Simulation summary

hexagonal Y5Sb3 [P63/mcm] by PBE → mass density 6.07 g/cm^3, energy above the convex hull of competing phases -44 meV per atom, cohesive energy 4.60 eV atom⁻¹, total DOS at the Fermi energy 0.90 per eV per atom
orthorhombic Li2CoCl4 [Imma] by r2SCAN+rVV10 → mass density 2.67 g/cm^3, energy above the convex hull of competing phases 14 meV per atom, cohesive energy 3.59 eV atom⁻¹
hexagonal CsVF3 [P63/mmc] by r2SCAN → mass density 4.42 g/cm^3, energy above the convex hull of competing phases 22 meV per atom, cohesive energy 4.65 eV atom⁻¹
rhombohedral La2MgCoO6 [R-3] by r2SCAN+U → mass density 6.62 g/cm^3, energy above the convex hull of competing phases -25 meV per atom